{"formula": "bare Cu(111)", "case": "surface Cu atom (bonded to 9 Cu, and to Hf of the adsorbate; 0.1 Å below the adsorbate-free surface's top heavy atom) beside the adsorbed product of the step HfCl4 → HfCl3* + Cl*, coverage 1.14 per nm²", "xc": "PBEsol ΔSCF on r2SCAN+rVV10 geometries", "remark": "its lab check passed, but had no case like this; the product may have lower forms", "binding energy of the Cu 2p3/2 photoemission line (zero at the Fermi level, calibrated using one measured line) [eV]": 933.26, "ΔBE(Cu 2p3/2) vs. the substrate peak [eV]": 0.44}